Computed values

gas-phase reaction Mo(cyclo[CH2CHCHCHCHCHCH])(CO)2 + Si(OH)2(OSiH3)2 → MoH(cyclo[CH2CHCHCHCHCHCH])(OSi(OH)(OSiH3)2)(CO)2, second reactant: a molecular model of a geminal silanol; surface modeled: silica by PBE0-D3(BJ)//ωB97X-D3(BJ) (remark: not checked against measurements) → reaction enthalpy at 298 K -84.2 kJ/mol